First-principles data

r2SCAN run on Ga₂Pt₂PdY (P3̄m1) finished: interband imaginary permittivity ε″ at 0.5 eV = 68, interband imaginary permittivity ε″ at 0.75 eV = 55, interband imaginary permittivity ε″ at 1 eV = 37, interband imaginary permittivity ε″ at 1.25 eV = 19, interband imaginary permittivity ε″ at 1.5 eV = 13, interband imaginary permittivity ε″ at 2 eV = 12
r2SCAN run on Pd₄Ti₃ (I4/mmm) finished: computed energy gap = 0.00 eV
r2SCAN run on Ga₂CuY₂ (P4/mbm) finished: magnetic moment per atom = 0.06 μ_B/atom
r2SCAN+rVV10 run on GaBa₃Sb₃ (Cmce) finished: electron effective mass mn* (density of states) = 0.50 m0, NC (300 K) = 8.7e+18 cm^-3, energy offset of the second conduction band from the first = 0.25 eV, hole mass = 0.53 m0, mh* (DOS) = 0.62 m0, effective density of states in the valence band at 300 K = 1.2e+19 cm^-3
r2SCAN+rVV10 run on Ca₂SbS (R3̄m) finished: real part of the dielectric function at 633 nm = 0.61, imaginary part of the dielectric constant at a wavelength of 633 nm = 1.6
HSE06 run on TlPTeO5 (P-1) finished: computed minimum direct energy gap = 4.84 eV, bandgap calculated with spin–orbit coupling (SOC) = 4.58 eV, computed minimum direct band gap with spin-orbit coupling = 4.77 eV
r2SCAN run on InZn₃Au₄La₂ (P4̄m2) finished: interband imaginary permittivity ε″ at 0.5 eV = 103, interband imaginary permittivity ε″ at 0.75 eV = 62, interband imaginary permittivity ε″ at 1 eV = 41, interband imaginary permittivity ε″ at 1.25 eV = 24, interband imaginary permittivity ε″ at 1.5 eV = 23, interband imaginary permittivity ε″ at 2 eV = 12
r2SCAN run on ordered Mg₀.₆₂₅Zn₀.₃₇₅ (P6₃/mcm) finished: product of resistivity and electron mean free path along the least favourable axis = 19.3 ×10⁻¹⁶ Ω m²
r2SCAN run on Mg2HfSnO6 (R3) finished: average electron effective mass = 0.44 m0
r2SCAN run on CuY₆Se₅ (C2/m) finished: computed energy gap = 0.00 eV
r2SCAN run on PdNi₂Se₄ (Fd3̄m) finished: Ni 3d PDOS per atom integrated over occupied states = 8.6, Ni 3d-band center vs. EF (occupied states) = -2.76 eV, Pd 4d PDOS per atom integrated over occupied states = 9.1, Pd 4d-band center vs. EF (occupied states) = -3.09 eV, Se 4p PDOS per atom integrated over occupied states = 4.4, Se 4p-band center vs. EF (occupied states) = -4.15 eV
r2SCAN run on InAc₂Rb₃O₆ (C2/m) finished: energy spacing of the two uppermost valence bands = 0.02 eV